Computed values

- CoFe(PO4)2 (P1): r²SCAN+U second-order elastic constant C24 -16.3 GPa, second-order elastic constant C25 -7.4 GPa, second-order elastic constant C26 -30.0 GPa, second-order elastic constant C34 -17.0 GPa, second-order elastic constant C35 -30.1 GPa, second-order elastic constant C36 -11.5 GPa
- monoclinic iron palladium selenide FePdSe4 (C2/m, monoclinic): r²SCAN+rVV10 second-order elastic constant C44 48.1 GPa, second-order elastic constant C55 31.3 GPa, second-order elastic constant C66 11.3 GPa, second-order elastic constant C15 -18.3 GPa, second-order elastic constant C25 -2.6 GPa, second-order elastic constant C35 -24.9 GPa
- monoclinic Pb2NbO2(SeO3)2Cl (P21, monoclinic): r²SCAN second-order elastic constant C44 25.2 GPa, second-order elastic constant C55 24.2 GPa, second-order elastic constant C66 28.9 GPa, second-order elastic constant C15 6.7 GPa, second-order elastic constant C25 5.4 GPa, second-order elastic constant C35 -3.3 GPa
- monoclinic Ba2Sb2O2Se3 (C2/m, monoclinic): r²SCAN+rVV10 second-order elastic constant C46 6.5 GPa
- rhombohedral lead cadmium fluoride PbCdF6 (R-3, rhombohedral): r²SCAN second-order elastic constant C15 -4.2 GPa
- orthorhombic erbium nickel boride Er2Ni3B6 (Cmmm, orthorhombic): r²SCAN second-order elastic constant C44 155 GPa, second-order elastic constant C55 172 GPa, second-order elastic constant C66 147 GPa
- orthorhombic tantalum chromium boride TaCr2B4 (Immm, orthorhombic): r²SCAN second-order elastic constant C11 586 GPa, second-order elastic constant C12 140 GPa, second-order elastic constant C13 90.1 GPa, second-order elastic constant C22 415 GPa, second-order elastic constant C23 121 GPa, second-order elastic constant C33 493 GPa
- triclinic CaB3O3(OH)5·H2O (P-1, triclinic): r²SCAN+rVV10 second-order elastic constant C11 97.2 GPa, second-order elastic constant C12 29.3 GPa, second-order elastic constant C13 27.8 GPa, second-order elastic constant C22 75.9 GPa, second-order elastic constant C23 19.7 GPa, second-order elastic constant C33 65.1 GPa
- orthorhombic calcium tin nitride Ca2SnN (Cmcm, orthorhombic): r²SCAN second-order elastic constant C11 113 GPa, second-order elastic constant C12 25.6 GPa, second-order elastic constant C13 39.3 GPa, second-order elastic constant C22 84.6 GPa, second-order elastic constant C23 33.6 GPa, second-order elastic constant C33 105 GPa
- orthorhombic strontium calcium copper germanide SrCaCuGe3 (Fmmm, orthorhombic): r²SCAN second-order elastic constant C44 30.8 GPa, second-order elastic constant C55 58.6 GPa, second-order elastic constant C66 35.0 GPa
- monoclinic intermetallic Ca2YNi4Ga2 (C2/m, monoclinic): r²SCAN second-order elastic constant C11 108 GPa, second-order elastic constant C12 49.4 GPa, second-order elastic constant C13 54.6 GPa, second-order elastic constant C22 153 GPa, second-order elastic constant C23 66.3 GPa, second-order elastic constant C33 123 GPa
- HfZrTiNi2Pd2As4 (Pm): r²SCAN second-order elastic constant C44 71.0 GPa, second-order elastic constant C55 61.7 GPa, second-order elastic constant C66 74.1 GPa, second-order elastic constant C15 -3.8 GPa, second-order elastic constant C25 3.4 GPa, second-order elastic constant C35 -9.6 GPa
- tetragonal intermetallic Zr3Al2 (P4/mbm, tetragonal): r²SCAN second-order elastic constant C11 205 GPa, second-order elastic constant C12 56.8 GPa, second-order elastic constant C13 82.8 GPa, second-order elastic constant C33 152 GPa, second-order elastic constant C44 95.0 GPa, second-order elastic constant C66 81.4 GPa
- orthorhombic intermetallic La2Zn2In3 (Cmcm, orthorhombic): r²SCAN second-order elastic constant C44 32.8 GPa, second-order elastic constant C55 51.4 GPa, second-order elastic constant C66 43.2 GPa
- orthorhombic Mn3TeO8 (Cmc21, orthorhombic): r²SCAN+U second-order elastic constant C44 57.0 GPa, second-order elastic constant C55 66.2 GPa, second-order elastic constant C66 63.1 GPa
- monoclinic bismuth magnesium manganese oxide Bi2MgMnO6 (P21/c, monoclinic): r²SCAN+U second-order elastic constant C46 -0.8 GPa
- monoclinic CaSb2F12 (C2, monoclinic): r²SCAN+rVV10 second-order elastic constant C44 10.6 GPa, second-order elastic constant C55 16.3 GPa, second-order elastic constant C66 8.9 GPa, second-order elastic constant C15 4.8 GPa, second-order elastic constant C25 -5.0 GPa, second-order elastic constant C35 -0.1 GPa
- In4As3P (P-43m): r²SCAN+rVV10 second-order elastic constant C11 88.1 GPa, second-order elastic constant C12 49.9 GPa, second-order elastic constant C44 40.1 GPa
- orthorhombic intermetallic Y2PdSn4 (Amm2, orthorhombic): r²SCAN second-order elastic constant C44 28.9 GPa, second-order elastic constant C55 34.6 GPa, second-order elastic constant C66 44.3 GPa
- triclinic magnesium zinc silicide Mg2ZnSi2 (P-1, triclinic): r²SCAN second-order elastic constant C11 136 GPa, second-order elastic constant C12 47.4 GPa, second-order elastic constant C13 34.6 GPa, second-order elastic constant C22 96.5 GPa, second-order elastic constant C23 52.5 GPa, second-order elastic constant C33 148 GPa
- monoclinic SrLaCuSbO6 (Pc, monoclinic): r²SCAN second-order elastic constant C11 239 GPa, second-order elastic constant C12 104 GPa, second-order elastic constant C13 96.1 GPa, second-order elastic constant C22 234 GPa, second-order elastic constant C23 83.6 GPa, second-order elastic constant C33 130 GPa
- monoclinic YSbF8 (P21/m, monoclinic): r²SCAN second-order elastic constant C46 1.2 GPa
- tetragonal intermetallic HfMoIr6 (P4/mmm, tetragonal): r²SCAN second-order elastic constant C11 624 GPa, second-order elastic constant C12 131 GPa, second-order elastic constant C13 224 GPa, second-order elastic constant C33 557 GPa, second-order elastic constant C44 262 GPa, second-order elastic constant C66 163 GPa
- TlSe-type InGaTe2 (I4/mcm): r²SCAN+rVV10 second-order elastic constant C11 36.8 GPa, second-order elastic constant C12 13.8 GPa, second-order elastic constant C13 17.3 GPa, second-order elastic constant C33 69.7 GPa, second-order elastic constant C44 18.9 GPa, second-order elastic constant C66 16.5 GPa